Calculated properties

Mn<sub>3</sub>PtN (space group P-4m2, #115)
functional: PBEsol+SOC
magnetic moment per atom: 0.00 Bohr magnetons per atom

ordered Mg<sub>0.25</sub>Zn<sub>0.75</sub>Co (space group P4/mmm, #123)
functional: PBEsol+SOC
magnetic moment per atom: 0.65 Bohr magnetons per atom

Pd<sub>2</sub>Pt<sub>2</sub>Ni<sub>3</sub> (space group Cmmm, #65)
functional: r2SCAN-L
magnetic moment per atom: 0.46 Bohr magnetons per atom

Mg<sub>2</sub>MoInO<sub>6</sub> (space group R3, #146), +1% biaxial strain in the (0001) plane
functional: r2SCAN meta-GGA
magnetic moment per atom: 0.10 Bohr magnetons per atom

Fe2C (space group I4/mcm), at 8 GPa
functional: BLYP
magnetic moment per atom: 1.11 Bohr magnetons per atom
observed: Fe2C (ε) at ambient pressure: saturation moment per atom 1.15 μB

Bi<sub>2</sub>RuAlO<sub>6</sub> (space group R-3, #148)
functional: r2SCAN meta-GGA
magnetic moment per atom: 0.10 Bohr magnetons per atom

Co<sub>4</sub>Pt<sub>3</sub>Mn<sub>2</sub> (space group C2/m, #12), -1.2% biaxial strain in the (001) plane
functional: DFT (PBEsol)
magnetic moment per atom: 1.42 Bohr magnetons per atom

vanadium ditelluride (space group R3m, #160), at 0.5 GPa
functional: r2SCAN+D3(BJ)
magnetic moment per atom: 0.34 Bohr magnetons per atom